Within r2SCAN, Reuss's bound at 300 K, Sr6Mg23 intermetallic (#225) is found to have a r2SCAN Reuss-averaged bulk modulus at 300 K of 27.8 GPa.